crystal; symmetry; theory; result
PuTcPH2; Cmcm; r2SCAN meta-GGA; "minimum Tc–H interatomic distance 1.76 angstrom; minimum Pu–H interatomic distance 2.25 angstrom; minimum Tc–P interatomic distance 2.54 angstrom"
barium strontium osmium oxide Ba2SrOsO6; I4/m; r2SCAN meta-GGA; "minimum Os–O interatomic distance 1.90 angstrom; minimum Sr–O interatomic distance 2.40 angstrom; minimum Ba–O interatomic distance 2.78 angstrom"
scandium iron silicide Sc3Fe2Si3; Cmcm; r2SCAN meta-GGA; "minimum Fe–Si interatomic distance 2.29 angstrom; minimum Sc–Si interatomic distance 2.74 angstrom"
yttrium iron sulfide Y5Fe2S2; Cmcm; r2SCAN meta-GGA; "Fe–Fe nearest-neighbor distance 2.31 angstrom; minimum Y–S interatomic distance 2.86 angstrom; minimum Y–Fe interatomic distance 2.89 angstrom"
C12H6Cl4; C2/c; r2SCAN+rVV10; "minimum C–H interatomic distance 1.08 angstrom; C–C nearest-neighbor distance 1.38 angstrom; minimum C–Cl interatomic distance 1.74 angstrom"
Ti3Ta2Nb7; Immm; r2SCAN meta-GGA; "Nb–Nb nearest-neighbor distance 2.78 angstrom; minimum Ta–Nb interatomic distance 2.79 angstrom; minimum Ti–Nb interatomic distance 2.86 angstrom"
ordered LaZn2Ga1.5Al0.5; P-4m2; r2SCAN meta-GGA; "minimum Zn–Ga interatomic distance 2.48 angstrom; minimum Zn–Al interatomic distance 2.58 angstrom; minimum La–Ga interatomic distance 3.26 angstrom"
Ti-Nb-Sn compound Ti5Nb5Sn6; Amm2; r2SCAN meta-GGA; "Ti–Ti nearest-neighbor distance 2.63 angstrom; minimum Ti–Sn interatomic distance 2.74 angstrom; minimum Nb–Sn interatomic distance 2.79 angstrom; Nb–Nb nearest-neighbor distance 2.83 angstrom"